DFT-HSE06 predicts that Se on As's site next to a vacancy of Ga in zinc-blende GaAs (F-43m) (charge -1, spin 1/2, about Cs symmetry, nucleus: Ga with 4 As at 2.43 to 2.48 Å, 2.43 Å from the atom with the most spin, mean of 2 alike) (remark: probably depends on the cell's size) has a N↑ − N↓ in the atom's Voronoi cell of 0.008 electrons, a s contribution to the site's PAW-sphere spin magnetisation of -0.002 electrons, an atomic p spin population ρ$_p$ (PAW sphere) of 0.002 electrons and a d-orbital spin population in the atom's PAW sphere of 0.004 electrons. HSE06-D3(BJ)//r²SCAN+rVV10 gives the reaction Y* + 3 F* + 2 CO(g) → Y vacancy + YF3(CO)2(g) at a top Y atom (originally bonded to 8 F) on YF$_3$(010) facet (1.66 nm² cell) (remark: not checked against measurements) an overall reaction energy per atom removed of 5.01 eV. PBEsol ΔSCF on HSE06 geometries predicts that an O atom (bonded to 1 H at 0.96 Å and 2 Ga at 1.86 to 1.99 Å; bonded to the added H; 3.7 Å into the amorphous InGa3Zn2O8 from the interface) at an O vacancy with added H (charge +3; 4.2 Å into the amorphous InGa3Zn2O8 from the interface) in a stack of amorphous HfO$_2$/amorphous InGa$_3$Zn$_2$O$_8$ heterostructure (remark: atoms' shifts narrowly missed their lab check; one small model of the interface; includes a wider rearrangement of the stack; atoms move off their sites; the passivant doesn't stay bonded at the defect) has a defect-induced shift in the O 1s binding energy of the same atom of 2.44 eV, an O 1s binding-energy shift excluding final-state screening, vs. the same atom with no defect of 1.63 eV and an O 1s chemical shift due to final-state effects, relative to the same atom in the defect-free system of 0.81 eV. LAK with a full core hole on r²SCAN geometries predicts that an O atom (neighbours Zn at 1.88 Å (which has 4 O), Zn at 1.94 Å (5 O), Zn at 1.98 Å (4 O), Zn at 2.01 Å (4 O)) in amorphous indium zinc oxide with an atomic In:Zn ratio of 1:5 (defect-free, quenched sample 4, 1 eV broadening, energy scale calibrated to ZnO's measured peak) (remark: such values missed their lab check; a learned potential made the glass) has an O K-edge absorption onset at a cross section of 0.25 Mb of 531.96 eV, an O K-edge absorption centroid position in the 528–548 eV window of 538.83 eV, a photon energy of the 1st of 4 absorption maxima at the oxygen K edge of 533.5 eV, a hν at the 2nd of 4 O K-edge absorption maxima of 537.3 eV, a position of the 3rd of 4 oxygen K-edge X-ray absorption peaks of 540.2 eV and an energy of the 4th of 4 peaks in the oxygen K-edge X-ray absorption spectrum of 545.1 eV.